Q: What does r2SCAN+U give for PbNi6O8 (Fm-3m)?
A: The theoretical density is 7.38 g/cm^3 and the decomposition energy (negative if stable) is 129 meV per atom.